Computed values

α-cristobalite SiO₂(101) surface with 4.9 single silanol groups per nm², band of the bend of OH bonded to Si (mixed with the Si-O stretch of OH bonded to Si; the lower in wavenumber of 2 such; one mode per cell) at the reacting site before the step O-HfCl3* + NH3 → O-HfCl2(NH2)* + HCl (earlier: HfCl4 binds at O-H and loses Cl as HCl), computational cell 1.6 nm² in area
functional: r2SCAN+rVV10
proportion of the band due to the named motion: 70 %